Al5Ga3P7Sb (Cm, no. 8) / SevenNet-0 (machine-learned potential) / longitudinal speed of sound in a polycrystal: 6.010 km/s / transverse speed of sound in a polycrystal: 3.090 km/s / elastic Debye temperature: 369.2 K
rock-salt CdS / r²SCAN+D4 / longitudinal speed of sound in a polycrystal: 4.766 km/s / transverse speed of sound in a polycrystal: 2.497 km/s / elastic Debye temperature: 305.7 K [experimental value: CdS (P63mc): longitudinal speed of sound = 4.5 km/s (single crystal, 300 K, piezoelectrically active mode), transverse speed of sound = 1.76 km/s; CdS (wurtzite, P63mc): Debye temperature = 215 K (calorimetric, low-temperature limit)]
cubic Ag2O (Pn-3m, no. 224) / PBE (remark: doubtful) / longitudinal speed of sound in a polycrystal: 3.218 km/s / transverse speed of sound in a polycrystal: 0.380 km/s / elastic Debye temperature: 48.86 K [experimental value: Debye temperature = 90 K]
CsRb3H4 (Pm-3m, no. 221) / PBEsol / longitudinal speed of sound in a polycrystal: 2.781 km/s / transverse speed of sound in a polycrystal: 1.688 km/s / elastic Debye temperature: 184.2 K
SnGe2N4 (P21/m, no. 11) / PBEsol / longitudinal speed of sound in a polycrystal: 6.489 km/s / transverse speed of sound in a polycrystal: 3.139 km/s / elastic Debye temperature: 438.6 K
cubic Na3SbSe4 (I-43m) / PBE / longitudinal speed of sound in a polycrystal: 2.545 km/s
Al4P3N (P-43m, no. 215) / PBE / longitudinal speed of sound in a polycrystal: 8.329 km/s / transverse speed of sound in a polycrystal: 4.791 km/s / elastic Debye temperature: 607.1 K
Al4As3P (P-43m) / GFN1-xTB (tight binding) / longitudinal speed of sound in a polycrystal: 5.598 km/s / transverse speed of sound in a polycrystal: 2.948 km/s / elastic Debye temperature: 352.8 K